First-principles data

Calculations on FeCo2Rh (I-4m2) with DFT-LDA yield a net magnetic moment μ of 0.8 μ_B/atom.